Q: What does DD-PBE0 on HSE06 geometries give for a S atom occupying an O lattice site complexed with a W atom occupying a Hf lattice site (SO–WHf) in monoclinic hafnium dioxide (P2₁/c, #14) (charge 0, spin 1, on the O site with 3 Hf at a mean 2.08 Å, about C1 symmetry, nucleus: W with 6 O at 2.07 to 2.18 Å and 1 S at 2.28 Å, part of the defect and with the most spin)?
A: The site spin magnetisation (Voronoi-cell integration) is 1.468 electrons.